DFT results

Compound & System & Functional & Remark & O-H(surf)···O hydrogen bond length (shortest, H···O) [angstrom] & Largest O-O bond length change, adsorbed minus free molecule [angstrom] \\
\hline
adsorbed O$_3$ on 4H-SiC(0001):OH with every surface Si site bearing one OH & not dissociated, surface concentration 1.02E14 cm-2 & r2SCAN+rVV10 & the gap nearly closes, so it's sensitive to the cell and method; an idealized termination & 2.11 & 0.009 \\